First-principles data

A neutral vacancy on the phosphorus sublattice in AlBNP (No. 160) (simulation box of 64 atoms) was studied in DFT-LDA (remark: doubtful), where its net spin magnetic moment per cell equals 0.298 μB and its maximum atom-resolved spin moment equals 0.034 μB.
Ba8Pd4Te3S (No. 12) was studied in r2SCAN meta-GGA, where its electron effective mass equals 0.61 mₑ.
Within DFT (PBEsol), a neutral chlorine antisite on the zirconium site in a sheet of ZrCl (36-atom supercell, Zr-rich conditions) is found to have a defect formation enthalpy ΔH_f of 3.1 eV.
Ni substituting for Ru in TaRuCu2 (I4/mmm) (1 in 9) was studied in r2SCAN+rVV10, where its ΔE_sub equals 0.4 eV.
A neutral vacancy on the nickel sublattice (site 2 of 2) in TaNi6Ga (No. 187) (24-atom supercell, referenced to the pure elements) was studied in HSE06 hybrid DFT (remark: doubtful: it includes the strain energy of another functional's geometry), where its defect formation enthalpy ΔH_f equals 1.6 eV.
Within HSE06 hybrid DFT, a neutral antimony antisite on the titanium site in Sc2Ti2BiSb (No. 107) (simulation box of 30 atoms) is found to have a density of states N(E) averaged over approximately E_F ± 0.4 eV of 0.720 states/eV per atom.
Within r2SCAN meta-GGA, Sr3CaPd4P4 (No. 25) is found to have a mean Sr–neighbor distance (10 nearest neighbors) of 3.240 Å.
Be substituting for Si in B20 CoSi (P213) (12.5% Be) was studied in PBEsol+DMFT, where its max. long-lived d moment (PM state) equals 0.173 μB and its largest instantaneous d-shell magnetic moment equals 1.292 μB.
A silicon substitutional on gallium (site 2 of 3) in Y2IrPd3Ga4 (No. 115) (site fraction 1/12) was studied in r2SCAN meta-GGA, where its ΔE_sub equals -0.1 eV.
Within HSE06 hybrid DFT, PbCd3Se2Te2 (No. 38) is found to have an atomic volume of 33 Å³ per atom.
Within r2SCAN meta-GGA, a neutral vacancy on the iron sublattice in Fe3Ge (No. 223) (simulation box of 32 atoms) is found to have an average outward movement of the atoms coordinating the defect site of -0.004 Å and a maximum change in position of a host atom of 0.120 Å.
Within MVS, an ultrathin sheet of SnMoSe3Te (No. 6) (2-layer-thick film) (remark: doubtful) is found to have a WF of 5.8 eV.
Within r2SCAN+D3(BJ)-ATM, the (100) surface of Ti6CN2O3 (C2/m) (12.8 Å film) is found to have a surface formation energy of 1.8 J m-2.
Within DFT-LDA, OsGe (No. 198) is found to have a theoretical band gap E_g of 0.3 eV.
Within r2SCAN+D3(BJ), a neutral Cl vacancy in Zr2Br5Cl (Amm2) (32-atom cell, from the pure elements) is found to have a defect formation enthalpy ΔH_f of 4.6 eV.
A neutral iron antisite on the nickel site in FeCo3Ni3 (No. 176) (28-atom supercell, referenced to the pure elements) was studied in HSE06 hybrid DFT (remark: doubtful: it includes the strain energy of another functional's geometry), where its defect formation enthalpy ΔH_f equals 0.3 eV.